First-principles data

ZrSc<sub>3</sub> (Cmmm, No. 65) was studied in GGA-PBEsol, where its lowest optical phonon at the zone centre (negative if imaginary) equals 94.44 cm⁻¹, its electron-phonon coupling constant λ equals 0.687 and its electrons' mean free path at 300 K equals 1.860 nm. Within HSEsol, ReCaF<sub>6</sub> (R-3, No. 148) (biaxially strained by -1% in the (11-20) plane) is found to have a lowest optical phonon at the zone centre (negative if imaginary) of 42.15 cm⁻¹. Within r²SCAN, K<sub>2</sub>Rb<sub>3</sub>CsAs<sub>2</sub> (P3m1, No. 156) (-1% [0001] uniaxial strain) is found to have a lowest optical phonon at the zone centre (negative if imaginary) of 37.39 cm⁻¹. Within r2SCAN+rVV10, Pt<sub>2</sub>PdTe<sub>3</sub>Se<sub>3</sub> (R3, No. 146) is found to have a lowest optical phonon at the zone centre (negative if imaginary) of 90.20 cm⁻¹. strontium stannate (Imma, No. 74) ([001]–[100] shear strain: +2.25%) was studied in GGA-PBEsol, where its lowest optical phonon at the zone centre (negative if imaginary) equals 81.52 cm⁻¹, its mean electronic relative permittivity equals 4.472 and its long-wavelength refractive index (mean over directions) equals 2.115. Y<sub>6</sub>C<sub>2</sub>NO<sub>3</sub> (C2/m, No. 12) (2 GPa) was studied in GGA-PBEsol, where its lowest optical phonon at the zone centre (negative if imaginary) equals 145.5 cm⁻¹. Within PET-MAD-S 1.6 (machine-learned potential), Zn<sub>3</sub>Au<sub>2</sub>Pt (P4/mmm, No. 123) is found to have a lowest optical phonon at the zone centre (negative if imaginary) of 44.47 cm⁻¹. InCrO2 (R-3m) (+1% biaxial strain in the (11-20) plane) was studied in HSE, where its lowest optical phonon at the zone centre (negative if imaginary) equals 70.70 cm⁻¹. Sn<sub>5</sub>C<sub>3</sub> (R3m, No. 160) was studied in PET-OMAD-S (machine-learned potential), where its lowest optical phonon at the zone centre (negative if imaginary) equals 21.65 cm⁻¹. GaSr<sub>3</sub>O (Pm-3m, No. 221) was studied in MACE-MPA-0 (machine-learned potential), where its lowest optical phonon at the zone centre (negative if imaginary) equals 62.61 cm⁻¹. Within SevenNet-l3i5 (machine-learned potential), VCu<sub>2</sub>KO<sub>4</sub> (I-42m, No. 121) is found to have a lowest optical phonon at the zone centre (negative if imaginary) of -41.96 cm⁻¹. Within GGA-PBEsol, BiVO<sub>5</sub> (C2/c, No. 15) (biaxially strained by +1.5% in the (001) plane) is found to have a lowest optical phonon at the zone centre (negative if imaginary) of 35.32 cm⁻¹.